Crystal, Symmetry, System, Method, Result
stannite Cu2HgSiTe4, I-42m, +0.75% uniaxial strain along [110], MACE-MPA-0 (machine-learned potential), total energy per atom referenced to zero strain 0.252 meV atom⁻¹; longitudinal stress in uniaxial tension (+) or compression (−) 0.376 GPa
ordered Ge0.25Si0.75O2, P312, "P312 ordering, 38% unlike pairs", PBEsol, average volume per atom 16.2 A^3/atom